We ran a collision-limit estimate on ωB97M(2)//PBE0-D3(BJ) on the gas-phase reaction SiMe2(NH2)2 → SiMe2(NH2) + NH2 (remark: not checked against measurements) and found that its upper-limit estimate of log10(k∞ / s⁻¹) at T = 200 °C is -32.5, its upper-limit estimate of log10(k∞ / s⁻¹) at T = 300 °C is -23.6 and its upper-limit estimate of log10(k∞ / s⁻¹) at T = 400 °C is -17.4.

When the gas-phase reaction TaF5(py) → TaF5 + pyridine (py: pyridine) is calculated with a collision-limit estimate on PBE0-D3(BJ) (remark: not checked against measurements), the upper-limit estimate of log10(k∞ / s⁻¹) at T = 200 °C is 3.9, the upper-limit estimate of log10(k∞ / s⁻¹) at T = 300 °C is 6.4 and the upper-limit estimate of log10(k∞ / s⁻¹) at T = 400 °C is 8.2.